Simulation summary

Formula & Symmetry & System & Functional & Remark & Result \\
\hline
C13H11Br2N2Sb & Cm & +1.6% biaxial strain in the (001) plane & r²SCAN & doubtful & directional harmonic mean hole mass ⟨1/m_h*⟩⁻¹ 6.696 mₑ \\
AmCl2 & P21/c & - & r²SCAN & - & electron effective mass m* 0.37 mₑ \\
YZnSn & P63/mmc & - & r²SCAN & - & E_form -0.61 eV atom⁻¹ \\
strontium molybdenum sulfide (Sr3MoS6) & C2/m & - & SevenNet-0 (machine-learned potential) & doubtful: it relaxed to a cell whose proportions differ from the given one's by over 8% & softest optical mode frequency at q = 0 (negative if unstable) 19.54 cm⁻¹ \\
intermetallic TiRu2RhAl2 & P4mm & - & PBEsol & - & average volume per atom 13.5 Å^3/atom \\
intermetallic YAgCuIn & F-43m & - & LDA & - & electronic density of states near the Fermi level (within about 0.2 eV) 0.331 states/eV per atom; average band velocity magnitude at E_F 7.117 10⁵ m/s \\
Co3 Ni3 Ru2 Ta2 Ti2 & R3m & - & MACE-MPA-0 (machine-learned potential) & - & average volume per atom 13.4 Å^3/atom \\
cobalt nickel selenide (CoNi3Se4) & P-43m & -1.5% biaxial strain in the (110) plane, other dimensions held & LDA & - & electronic density of states near the Fermi level (within about 0.2 eV) 0.859 states/eV per atom; spin polarization ratio near the Fermi energy 16.32 %; largest local spin magnetic moment μ_spin 0.661 μ_B; MAE (positive for easy axis) 0.001 meV/atom; uniaxial magnetocrystalline anisotropy constant K_u (positive for easy axis) 0.007 MJ/m³; orbital contribution to the magnetic moment of the most magnetic element 0.025 μ_B \\
yttrium nickel germanide (Y6NiGe2) & P-62m & -2% biaxial strain in the (10-10) plane & PBEsol & - & electronic density of states near the Fermi level (within about 0.2 eV) 1.301 states/eV per atom; energy difference ΔE with respect to the unstrained lattice 5.238 meV/atom; half-trace of the in-plane stress tensor (compression negative) -1.856 GPa \\
intermetallic Au4Ag2Cd3 & C2/m & - & optB88-vdW & - & electronic density of states near the Fermi level (within about 0.2 eV) 0.328 states/eV per atom \\
CaIrSn2 & Cmcm & +4.5% shear strain between [010] and [001] & PBEsol & - & electronic density of states near the Fermi level (within about 0.2 eV) 0.373 states/eV per atom; energy difference ΔE with respect to the unstrained lattice 6.158 meV/atom; τ 1.995 GPa \\
Ta6CrOsRu4 & Immm & - & HSE06 & - & average volume per atom 15.4 Å^3/atom \\